an O vacancy in amorphous In-Ga-Zn oxide (In:Ga:Zn = 2:1:3), 162-atom sample no. 2 by HSE06 (relaxed in HSE06) + transition-state theory with r2SCAN prefactors (remark: a learned potential made the glass; not checked against measurements; the highest saddle's energy is only estimated; corrected for the glass's own relaxation) → log10 of the defect's diffusivity in cm²/s (at 300 °C, Fermi level at the conduction band minimum, with trapping at charge 0) -8.0
Ga and Y co-doped wurtzite AlN (16.7% and 16.7% of cation sites, respectively), fully relaxed, single Al32Ga8Y8N48 SQS by GGA-PBEsol (remark: the same calculation in r2SCAN+rVV10 missed its lab check) → electromechanical coupling kt² 9.5 %
a free-standing (011) film of 8 cation layers cut from polar orthorhombic (Pca21) HfO2, polar axis c, with 1 × (F⁻ added on the positive face and O replaced by F on the negative face) per 37 Å² cell by HSE06 on r2SCAN+rVV10 geometries (remark: not checked against measurements; the k-mesh can miss a band edge) → ionisation energy (polarization's positive face) 8.99 eV, ionisation energy (polarization's negative face) 6.75 eV, electron affinity (polarization's positive face) 3.78 eV, electron affinity (polarization's negative face) 1.55 eV, theoretical band gap (counting any surface states) 5.2 eV
reaction TaNF* → TaN* + F* on N-terminated ε-TaN(10-11) by rev-vdW-DF2 (remark: this method puts whole depositions too far uphill) → reaction energy (each species adsorbed separately) 0.31 eV
RuO2(110)-supported Mo_4 cluster (bare support) by GGA-PBEsol (remark: the slab's magnetism may be an artefact; the same calculation in r2SCAN+rVV10 missed its lab check; reactions weren't searched for, so a lower one may exist) → energy of a form that breaks surface bonds, relative to the lowest intact form -5.24 eV
a free-standing (111) film of 8 cation layers cut from monoclinic (P21/c) Hf0.5Zr0.5O2, Hf and Zr in alternate planes, in-plane lattice relaxed, with areas as cut, bare by one-shot HSE06 on r2SCAN+rVV10 orbitals and geometries (remark: this method missed its lab check; the k-mesh can miss a band edge) → ionisation energy (from the bulk band edge, face with the higher vacuum level) 8.04 eV, ionisation energy (from the bulk band edge, face with the lower vacuum level) 8.01 eV
Si(100)(2×1)-F, one F atop each dimer atom, etch step (*Ge)2(*SiF)SiF + F2(g) → (*Ge)2SiF2 + *SiF2 (F2 breaking the Si-Si dimer bond; Ge in place of two of the site's Si neighbours), 1.18 nm^2 surface supercell by RPBE//r2SCAN+rVV10 (remark: not checked against measurements) → reaction energy (from the separated reactants to the product) -7.26 eV
isolated neutral Br–Rb atom pair, lowest state found, impact parameter b = 0, vs. E_cm by scalar-relativistic MP2 (remark: not checked against measurements) → distance of closest approach (at 1000 eV) 0.622 Å
clean Ni(111) surface after uptake of 19.2 Cl atoms/nm², removal of one surface atom as NiCl2(g), 0.62 nm^2 surface supercell by r2SCAN+rVV10 (remark: not checked against measurements; a lower structure may exist; a rebuilt layer, which a real surface needn't reach; an upper bound; its electronic state is in doubt) → removal energy (at the easiest site found, with any ligands taken from the surface) 2.69 eV
gas-phase dissociative ionization e⁻ + SnCl2(py) → SnCl(py) + Cl⁺ + 2 e⁻, py: pyridine by B2GP-PLYP-D3(BJ)//ωB97X-D3(BJ) (remark: not checked against measurements) → thermochemical threshold energy at 0 K 16.97 eV
initially bare rutile TiO2(110), after adsorbing 3.5 HBr per nm², removal of one surface atom as TiBr4(g), 1.15 nm² cell by r2SCAN+rVV10 (remark: not checked against measurements; an upper bound; sensitive to the slab's thickness) → removal energy (at the easiest site found, with any ligands taken from the surface) 4.95 eV
dissociation of adsorbed Si2H6 into adsorbed SiH3SiH2 and H on Mo-covered, Si-terminated tetragonal MoSi2(112) (19.4 Mo nm⁻²), cell cross-section 1.24 nm^2 by harmonic transition-state theory on optB88-vdW//rev-vdW-DF2 (remark: the same calculation in rev-vdW-DF2 missed its lab check on clean surfaces' barriers; the surface itself rearranges; the layer rearranges into a lower form than its reference; an adsorbed state may be short-lived; it may split as it lands; only an estimate, as no saddle converged) → log10 of the forward rate constant in s⁻¹ (200 °C) 13.0, log10 of the forward rate constant in s⁻¹ (300 °C) 13.1, log10 of the forward rate constant in s⁻¹ (400 °C) 13.1
gas-phase dissociative ionization e⁻ + C6H6 → Ph + H⁺ + 2 e⁻, parent molecule: benzene by CCSD(T)//ωB97X-D3(BJ) → thermochemical threshold energy at 0 K 18.40 eV
gas-phase reaction InCl2(NC4H8) → InCl2 + NC4H8, NC4H8: pyrrolidino by a collision-limit estimate on CCSD(T)//PBE0-D3(BJ) (remark: not checked against measurements) → log10 of an upper bound on the high-pressure rate constant in s⁻¹ (200 °C) -6.4, log10 of an upper bound on the high-pressure rate constant in s⁻¹ (300 °C) -1.9, log10 of an upper bound on the high-pressure rate constant in s⁻¹ (400 °C) 1.4
H elimination from cyclo[CH2CH2CHCHCH]* on Mo(110) to give CpH* + H* by harmonic transition-state theory on r2SCAN+rVV10//rev-vdW-DF2 (remark: the same calculation in rev-vdW-DF2 missed its lab check on barriers) → log10 of the forward rate constant in s⁻¹ (200 °C) 12.1, log10 of the forward rate constant in s⁻¹ (300 °C) 12.2, log10 of the forward rate constant in s⁻¹ (400 °C) 12.3, log10 of the backward rate constant in s⁻¹ (300 °C, per site at unit coverages) 5.6
aqueous cleavage of the Sn-O bond of Sn(CH3)(OH)2-OSn(OH)2CH3 (a cluster model of a tin-oxo resist) by water, neat H₂O, hydrolytic route, 3 added explicit H₂O by ωB97M-V/SMD//B3LYP-D4 (remark: this method missed its lab check; includes the metal's uptake of water; the metal may hold too few waters; forms with a further bridge, which can be much lower, were left out) → Gibbs energy of the reactant complex relative to the separated reactants (25 °C) 5.3 kJ/mol, Gibbs energy of the transition state relative to the separated reactants (Sn-O breaks, 25 °C) 19.9 kJ/mol, Gibbs energy of the product complex relative to the separated reactants (25 °C) 13.2 kJ/mol
gallium atom replacing sulfur in a free-standing GaS monolayer by HSE06 (remark: the defect holds the carrier little better than the perfect sheet does; such values missed their lab check) → transition level above valence band (-1/-2) 3.91 eV, transition level below conduction band (-1/-2) -0.67 eV, transition level relative to the vacuum level (-1/-2) -2.87 eV
RuAl (space group Pm-3m, #221), unsupported Ø 0.8 nm nanowire with [110] axial orientation, made, Al8Ru8 per period, 16 atoms in total by RPBE on rescaled r2SCAN geometries (remark: this method missed its lab check on elements' work functions) → work function 4.16 eV
hydroxylated m-ZrO2(-111) at a bridging OH coverage of 4.5 nm⁻², C atom (bonded to 3 H and Si; one of 6 alike) of intact adsorbed SiMe3(NHSiMe3), at a coverage of 0.75/nm² by r2SCAN+rVV10 (remark: a bond of the surface opens) → bond length C-H 1.09 Å, bond length C-Si 1.88 Å, height above the adsorbate-free surface's top heavy atom 3.8 Å
clean (111) surface of copper, reaction HfCp(NMe2)3 → C11H22HfN3* + H* (by C-H scission; HfCp(NMe2)3 = (cyclopentadienyl)tris(dimethylamido)hafnium) at a full inhibitor layer of butanethiol (bound by BuSH → C4H9S* + ½ H2; 6.1 per nm²), less one molecule per cell,, simulation cell cross-section 1.48 nm² by rev-vdW-DF2//r2SCAN+rVV10 (remark: not checked against measurements; a surface atom is drawn up, over an unknown barrier; an unconfirmed saddle) → transition-state energy (relative to the separated reactants) 2.01 eV, activation barrier (from the adsorbed state) 2.64 eV, shift of the transition-state energy by the inhibitor (inhibited less uninhibited surface, each at its best site) 2.35 eV
In-Ga-Zn oxide (amorphous, 2:1:2 metal atomic ratio), O atom (of a hydroxyl; neighbours Zn at 1.97 Å (which has 5 O), In at 2.25 Å (6 O); H at 0.983 Å; 0.98 Å from the defect) at interstitial H (charge +1; as a hydroxyl; nearest metals Ga at 2.3 Å, Zn at 2.5 Å, In at 2.5 Å, Ga at 2.6 Å and Zn at 2.9 Å) by r2SCAN with a full core hole (remark: such values missed their lab check; a learned potential made the glass) → shift of the onset of the O K-edge absorption (relative to the same atom without the defect) 1.71 eV, shift of the centroid of the O K-edge absorption (relative to the same atom without the defect) 0.84 eV
a-InGaZnO (In:Ga:Zn = 2:2:1) with one O atom replaced by N, O site, original bond lengths 1.79 Å (Ga), 2.10 Å (In), 2.12 Å (In) by HSE06 (remark: a learned potential made the glass; not checked against measurements, and a related check on crystals missed; a single hole may be bound too weakly; one site in one model) → effective correlation energy U 1.20 eV
isolated neutral Kr–Ru atom pair, ΔE = E_pair − ΣE_atom, lowest electronic state identified by scalar-relativistic MP2 (remark: not checked against measurements) → interaction energy (3 Å apart) 0.061 eV, interaction energy (3.25 Å apart) 0.008 eV
bare α-Al2O3(0001), ordered monolayer of the carboxylic acid C12H22O2 (R-COOH → RCOO* + H*, R = undec-10-enyl, H* on a surface anion) by r2SCAN+rVV10 on rev-vdW-DF2 geometries (remark: not checked against measurements; a small difference, which magnifies errors) → reaction energy per added molecule (on going from 2.56 to 3.41 per nm², negative if favourable) -3.8 eV, reaction energy per added molecule (on going from 3.41 to 5.11 per nm², negative if favourable) -2.9 eV